formation of NH2* and H* from NH3* on the Ru(0001) slab with Cp preadsorbed at a surface density of 1.3 nm⁻², slab area 1.59 × 10⁻¹⁴ cm² per cell by harmonic transition-state theory on r2SCAN+rVV10//rev-vdW-DF2 (remark: the same calculation in rev-vdW-DF2 missed its lab check on clean surfaces' barriers) → log10 of the forward rate constant in s⁻¹ at 200 °C 2.0, log10 of the forward rate constant in s⁻¹ at 300 °C 3.9, log10 of the forward rate constant in s⁻¹ at 400 °C 5.2, log10 of the backward rate constant in site⁻¹ s⁻¹ at 300 °C and unit coverages 0.5
surface step SiClOC(CH3)(CHC(CH3)(O))* → SiOC(CH3)(CHC(CH3)(O))* + Cl* on the Co/Si-terminated CoSi(100) surface by harmonic transition-state theory on optB88-vdW//rev-vdW-DF2 (remark: the same calculation in rev-vdW-DF2 missed its lab check on barriers; a lower path, on which other bonds change too, may exist) → log10 of the forward rate constant in s⁻¹ at 200 °C 6.6, log10 of the forward rate constant in s⁻¹ at 300 °C 7.7, log10 of the forward rate constant in s⁻¹ at 400 °C 8.5, log10 of the backward rate constant in site⁻¹ s⁻¹ at 300 °C and unit coverages 9.6
CH3CH(CH3)NH* dissociation to CH3CH(CH3)N* + H* on the NiAl(110) surface exposing both Al and Ni by harmonic transition-state theory on optB88-vdW//rev-vdW-DF2 (remark: the same calculation in rev-vdW-DF2 missed its lab check on barriers) → log10 of the forward rate constant in s⁻¹ at 200 °C 5.3, log10 of the forward rate constant in s⁻¹ at 300 °C 6.7, log10 of the forward rate constant in s⁻¹ at 400 °C 7.7, log10 of the backward rate constant in site⁻¹ s⁻¹ at 300 °C and unit coverages 3.6
surface reaction Al(CH3)3* + TaF5* ⟶ Al(CH3)3F* + TaF4* on the Al-terminated Al3Ta(110) slab by harmonic transition-state theory on optB88-vdW//rev-vdW-DF2 (remark: the same calculation in rev-vdW-DF2 missed its lab check on barriers; further bonds break past the saddle) → log10 of the forward rate constant in s⁻¹ at 200 °C, per site at unit coverages -4.3, log10 of the forward rate constant in s⁻¹ at 300 °C, per site at unit coverages -1.1, log10 of the forward rate constant in s⁻¹ at 400 °C, per site at unit coverages 1.2, log10 of the backward rate constant in site⁻¹ s⁻¹ at 300 °C and unit coverages -5.7